Crystal & Space group & Case & Theory & Remark & Result \\
\hline
Sr2BeP2 & Cmc21 & neutral P-on-Be antisite, 30-atom cell, from the pure elements & HSE & doubtful: it includes the strain energy of another functional's geometry & formation energy 1.21 eV \\
Al$_2$InP$_2$Sb & I-4m2 & (1 0 0)-oriented surface, 4.1 Å thin film & sX-LDA & doubtful: it includes the strain energy of another functional's geometry & surface energy 0.68 J/m2 \\
Al$_8$PAs$_6$Sb & Pmm2 & Sn replacing P ($\mathrm{Sn_{P}}$), 1/4 substitution & HSE & - & substitution energy 2.76 eV \\
BiLa$_4$P$_2$Te & P2/m & - & r²SCAN & - & density of states within about 0.4 eV of the Fermi level 0.334 states/eV per atom \\
Sr2Cu4GeAs3 & P-4m2 & neutral Cu vacancy (site 3 of 3), 30-atom cell & r²SCAN & - & mean outward shift of the defect site's first shell of neighbours 0.000 Å; largest shift of a host atom 0.079 Å \\
SrCa$_2$Ga$_2$ intermetallic & P4/mbm & (1 0 0)-oriented surface, 12.3 Å thin film & BLYP & - & computed band gap 0.00 eV \\
zirconium vanadium tin selenide (ZrV$_2$SnSe$_8$) & C2 & ultrathin sheet, 2 monolayers & HSE06+D3(BJ) & - & ionization energy 6.04 eV \\
SnTa$_4$C$_2$As & P-6m2 & (11-20)-oriented surface, 8.1 Å thin film & r²SCAN & - & surface energy 2.26 J/m2 \\
ScCu$_9$Al$_2$ intermetallic & C2/m & - & r²SCAN+D3(BJ)-ATM & - & density of states within about 0.4 eV of the Fermi level 0.447 states/eV per atom \\
cesium potassium palladium hydride (CsKPdH$_6$) & F-43m & - & GGA-PBEsol & doubtful & hole mass (harmonic mean over directions) 1.985 m_e \\
strontium copper oxide (Sr$_2$CuO$_3$) & Immm & Pd replacing Cu ($\mathrm{Pd_{Cu}}$), 1/5 substitution & WC & doubtful: it includes the strain energy of another functional's geometry & substitution energy -0.06 eV \\
Co$_2$ZnAl$_3$ intermetallic & P4/mmm & (1 0 1)-oriented surface, 5.5 Å thin film & r²SCAN & doubtful & work function 4.12 eV \\
mercury zinc telluride (Hg$_2$Zn$_3$Te$_5$) & Cm & - & r²SCAN & - & formation energy -0.41 eV/atom \\
trirutile Ta$_2$NiO$_6$ & - & Cr replacing Ni ($\mathrm{Cr_{Ni}}$), x_Cr = 25% & r²SCAN+rVV10 & doubtful: the moment doesn't fit the electron count, so bands are partly filled on this k-mesh & net spin moment of the cell 8.667 μB; largest spin moment on one atom 2.749 μB \\
HfNiAuAl intermetallic & P-3m1 & - & r²SCAN & - & density of states within about 0.2 eV of the Fermi level 0.434 states/eV per atom \\
zirconium selenide (ZrSe$_2$) & P-6m2 & ultrathin sheet, 3 monolayers & HSE06+D3 & - & cleavage energy 0.56 J/m2 \\
cesium rhenium oxide (Cs$_3$ReO$_4$) & Imm2 & Tc replacing Re ($\mathrm{Tc_{Re}}$), 1/4 substitution & DD-r²SCANH & - & computed widest gap near the Fermi level 3.722 eV; computed gap between filled and empty levels 3.722 eV \\
barium zinc germanide (BaZnGe$_3$) & I4mm & (1 0 0)-oriented surface, 4.7 Å thin film & GGA-PBEsol & - & surface energy 0.62 J/m2 \\
Ti$_3$Pd$_5$ intermetallic & P4/mmm & Ge replacing Ti ($\mathrm{Ge_{Ti}}$) (next to 10 Pd and 4 Ti), 1/12 substitution & GGA-PBEsol & - & density of states within about 0.4 eV of the Fermi level 0.819 states/eV per atom \\
AuCu$_4$Sn intermetallic & F-43m & In replacing Sn ($\mathrm{In_{Sn}}$), 1/4 substitution & r²SCAN+SOC & - & density of states within about 0.4 eV of the Fermi level 0.355 states/eV per atom \\
Pt$_3$Se$_4$Te$_2$ & R3 & Br replacing Te ($\mathrm{Br_{Te}}$) (site 2 of 2), 1/8 substitution & TM & doubtful: it includes the strain energy of another functional's geometry & substitution energy 0.65 eV \\
magnesium zinc oxide (MgZn$_2$O$_3$) & Amm2 & Fe replacing Zn ($\mathrm{Fe_{Zn}}$) (site 3 of 4), 1/8 substitution & MS0 & - & net spin moment of the cell 4.063 μB; largest spin moment on one atom 3.616 μB \\
CoCu$_6$Al intermetallic & R-3m & - & HSE & - & density of states within about 0.2 eV of the Fermi level 0.242 states/eV per atom; spin polarisation near the Fermi level -1.12 %; largest spin moment on one atom 1.978 μB \\
scandium sulfide (Sc$_3$S$_2$) & R-3m & neutral vacant S site ($\mathrm{Va_{S}}$), supercell of 35 atoms, under scandium-rich conditions & vdW-DF3-opt2 & doubtful: it includes the strain energy of another functional's geometry & formation energy 0.38 eV \\
SnPb$_4$Se$_3$S$_2$ & Cm & - & PET-OMAD-S (machine-learned potential) & - & volume 26.9 Å³/atom \\
manganese iron germanide (MnFe$_2$Ge) & - & (110) surface slab, approx. thickness 8 Å, Co instead of the outermost Fe & PBEsol+DMFT & - & computed band gap 0.00 eV \\
Cd$_3$Mg$_2$S$_3$Se$_2$ & Imm2 & (1 0 0)-oriented surface, 6.2 Å thin film & HISS & - & computed band gap 3.04 eV \\
vanadium molybdenum oxide (V$_2$MoO$_6$) & P4$_2$/mnm & (0 0 1)-oriented surface, 4.1 Å thin film & GGA-PBEsol & - & work function 4.25 eV \\
CaMnF6 & C2/m & (010) surface, 8.6 Å film & LDA & doubtful: it includes the strain energy of another functional's geometry & surface energy 0.70 J/m2 \\
MoO3 & P1 & neutral Mo vacancy (site 1 of 4), 32-atom cell, Mo-rich & LAK & doubtful: it includes the strain energy of another functional's geometry & formation energy 11.69 eV \\
Bi$_4$Sc$_4$TeSe$_3$ & I4mm & - & r²SCAN & - & volume 25.7 Å³/atom \\
hafnium nitride (Hf$_5$N$_4$) & R-3m & (10-11)-oriented surface, 8.2 Å thin film & r²SCAN & doubtful: the cells may differ in a second way, such as a distortion that only some of them made, so their differences needn't come from the stated change & surface energy 2.08 J/m2 \\